Simulation summary

According to r2SCAN meta-GGA, Nb5Si3B [P6_3/mcm] has a Drude plasma energy ħΩ_p of 3.54 eV, a Fermi-surface rms average of vF of 3.92 ×10⁵ m/s, a resistivity–mean free path product (ρλ) of 16.4 ×10⁻¹⁶ Ω m², a plasma frequency along the direction where it is lowest of 3.37 eV, a maximum plasma energy ħω_p of 3.84 eV and a ρλ along the most favorable axis of 14.4 ×10⁻¹⁶ Ω m².

At the r2SCAN meta-GGA level, Ba4ONF2 [P2/m] shows a Drude plasma energy ħΩ_p of 3.37 eV, a Fermi-surface rms average of vF of 6.14 ×10⁵ m/s, a resistivity–mean free path product (ρλ) of 26.8 ×10⁻¹⁶ Ω m², a plasma frequency along the direction where it is lowest of 3.33 eV, a maximum plasma energy ħω_p of 3.41 eV and a ρλ along the most favorable axis of 26.4 ×10⁻¹⁶ Ω m².

At the r2SCAN meta-GGA level, Ga6Hf5 [Cmmm] shows a Drude plasma energy ħΩ_p of 3.59 eV, a Fermi-surface rms average of vF of 4.43 ×10⁵ m/s, a resistivity–mean free path product (ρλ) of 18.1 ×10⁻¹⁶ Ω m², a plasma frequency along the direction where it is lowest of 2.75 eV, a maximum plasma energy ħω_p of 4.69 eV and a ρλ along the most favorable axis of 10.5 ×10⁻¹⁶ Ω m².

At the r2SCAN meta-GGA level, ordered NiRhGe0.5Si0.5 [Pmc2_1] shows a Drude plasma energy ħΩ_p of 2.55 eV, a Fermi-surface rms average of vF of 2.10 ×10⁵ m/s, a resistivity–mean free path product (ρλ) of 17.1 ×10⁻¹⁶ Ω m², a plasma frequency along the direction where it is lowest of 2.20 eV, a maximum plasma energy ħω_p of 2.89 eV and a ρλ along the most favorable axis of 14.6 ×10⁻¹⁶ Ω m².